When MnFe2O4 (spinel, Fd-3m) is measured, the ordered moment is 4.6 μB (powder, for Mn, 4.2 K, mean over tetrahedral A site, about 81% Mn, rest Fe, neutron diffraction) and the saturation magnetisation is 0.52 T (300 K). MnFe2O4 in #12 was studied in r2SCAN+U (remark: the magnetic order is undecided), where its maximum local moment m_max equals 4.17 Bohr magnetons, its μ_0M equals 0.38 T and its energy gain of the FM state over the most stable alternative spin configuration equals -215.9 meV per magnetic atom.
VOF2 in I41 was studied in r2SCAN+U, where its maximum local moment m_max equals 0.78 Bohr magnetons, its μ_0M equals 0.16 T and its energy gain of the FM state over the most stable alternative spin configuration equals 4 meV per magnetic atom.
ZrReMn in #74 was studied in DFT (PBE), where its maximum local moment m_max equals 1.63 Bohr magnetons, its μ_0M equals 0.34 T, its magnitude of the spin polarisation of the Fermi-level density of states equals 32 % and its energy gain of the FM state over the most stable alternative spin configuration equals 10 meV per magnetic atom.
Within r2SCAN+rVV10, Rb2NaGdCl6 in #14 (remark: the magnetic order is undecided) is found to have a maximum local moment m_max of 6.94 Bohr magnetons, a μ_0M of 0.28 T and an energy gain of the FM state over the most stable alternative spin configuration of 0.0 meV per magnetic atom.